Calculations on carbon on the aluminum site in ordered Ga0.125Al0.875N in Cm, #8 (ordered compound, not a random alloy, Wyckoff site 4b, 4 × N at d_avg = 1.89 Å) with HSE06 yield a distance from the C atom to its nearest neighbour, N (charge +1) of 1.56 Å, a displacement of the C atom from the lattice site (charge +1) of 0.02 Å, a distance from the C atom to its nearest neighbour, N (charge 0) of 1.48 Å, a displacement of the C atom from the lattice site (charge 0) of 0.61 Å, a distance from the C atom to its nearest neighbour, N (charge -1) of 1.56 Å and a displacement of the C atom from the lattice site (charge -1) of 0.97 Å. Calculations on the reaction N2H4(g) → NH2* + NH2* (dissociative adsorption; NH2 goes to the N rest atom and NH2 to the Ga adatom) at an adatom and the nearest rest atom (bare Ga and bare N) on clean Ga-adatom GaN(000-1)-(2×2) surface (periodic surface cell, 1.05 nm²) with HSE06-D3(BJ)//r2SCAN+rVV10 (remark: not checked against measurements) yield an adsorption energy before reaction (negative if bound) of -1.90 eV and a reaction energy (from the separated reactants to the product) of -3.05 eV.